{"compound": "SnZr3N(100) slab", "space_group": "Cmcm", "system": "t_film = 5.1 Å", "method": "vdW-DF2", "remark": "doubtful: it includes the strain energy of another functional's geometry", "surface energy [J/m²]": 1.47}
{"compound": "B2 AlRu", "system": "cadmium substitutional on ruthenium, 1/16 substitution", "method": "HSE06", "substitution energy [eV]": 0.43}